First-principles data

crystal & symmetry & system & method & remark & result \\
\hline
triclinic Er$_8$Mn$_7$O$_{24}$ (erbium manganese oxide) & P$\bar{1}$, triclinic & - & r2SCAN+U & 4f moments left out & energy advantage of parallel spin alignment over the best alternative arrangement 10 meV per magnetic atom \\
monoclinic PdAl$_2$O$_4$ (palladium aluminum oxide) & C2/m, monoclinic & - & r²SCAN & - & mass density 5.23 g/cm^3; signed distance to the hull of all other phases (positive above) 51 meV per atom; cohesive energy of the solid 5.72 eV per atom \\
monoclinic Ti-Nb-Sn compound TiNbSn$_2$ & Pm, monoclinic & - & r²SCAN & - & net magnetic moment μ 0.00 Bohr magnetons per atom \\
monoclinic LaCrGeO$_5$ & C2/c, monoclinic & - & r²SCAN & - & calculated minimum direct energy gap 2.36 eV \\
orthorhombic BaCaNi$_3$Ge$_2$ (barium calcium nickel germanide) & Pmma, orthorhombic & - & r²SCAN & - & net magnetic moment μ 0.00 Bohr magnetons per atom \\
LiZn2FeS4 & Pmc21 & - & r²SCAN & - & largest local moment 3.45 μ_B; magnetization 0.00 T; energy advantage of parallel spin alignment over the best alternative arrangement -385 meV per magnetic atom \\
monoclinic CaAl$_5$P$_3$ (calcium aluminum phosphide) & P2$_1$/c, monoclinic & - & r²SCAN & - & net magnetic moment μ 0.00 Bohr magnetons per atom \\
monoclinic Sr$_2$MgAlN$_3$ (strontium magnesium aluminum nitride) & Cm, monoclinic & - & r²SCAN & - & net magnetic moment μ 0.00 Bohr magnetons per atom \\
tetragonal LiNbFe$_2$P$_2$ (lithium niobium iron phosphide) & P4mm, tetragonal & - & r²SCAN & - & largest local moment 2.31 μ_B; magnetization 0.61 T; absolute value of the spin polarization at E$_F$ 19 %; energy advantage of parallel spin alignment over the best alternative arrangement 59 meV per magnetic atom \\
cubic Ti-Mn-Fe-Al compound TiMnFeAl & F$\bar{4}$3m, cubic & (1 1 0)-oriented surface & r²SCAN & - & surface formation energy 1.97 J m-2 \\
rhombohedral TaNi$_4$CuZn$_3$Ga & R3m, rhombohedral & - & r²SCAN & - & shear modulus of elasticity 35.7 GPa; Young's modulus 100 GPa \\
rhombohedral Hf$_2$SnO$_5$ (hafnium tin oxide) & R3m, rhombohedral & - & r2SCAN+rVV10 & - & ΔE$_f$ -3.06 eV per atom \\